Simulation summary

- ZrPd2In (P63/mmc): optB86b-vdW density of states within about 0.2 eV of the Fermi level 0.654 states/eV per atom
- Pb2Fe2OS2F2 (I4/mmm), -2% equibiaxial strain in (001): HISS magnetic moment 0.89 μB per atom
- CaLaAgGa (F-43m), at the lattice parameters of CaLaCuGa: rSCAN density of states within about 0.2 eV of the Fermi level 0.601 states/eV per atom, mean Fermi velocity 4.747 10⁵ m/s
- K2NiF4-type Ca2SiO4, +1% equibiaxial strain in (100): PBE0 (remark: without LO-TO splitting) highest zone-center phonon 761 cm⁻¹
- Lu2Ni2GeSi (P-6m2): PBEsol volume 16.3 Å³ per atom
- RbAlSi (P-6m2): optB88-vdW lowest optical phonon at the zone centre (negative if imaginary) 83.88 cm⁻¹
- CaMgZn2Bi2N6 (P1): r2SCAN (remark: doubtful: the gap is so narrow that the bands may be inverted) hole mass (harmonic mean over directions) 0.664 m_e
- Sb3Te2 (R-3m): PET-OMAD-S (machine-learned potential) (remark: doubtful: it relaxed to a cell whose proportions differ from the given one's by over 8%) shear modulus (Hill average) 12.57 GPa, Young's modulus (Hill average) 34.42 GPa, elastic constant C11 67.95 GPa, elastic constant C12 30.11 GPa, elastic constant C13 36.44 GPa, elastic constant C33 52.60 GPa